Calculated properties

We ran DD-r²SCANH on K2FeO2F4 (C2/m) and found that its theoretical smallest direct gap is 3.946 eV.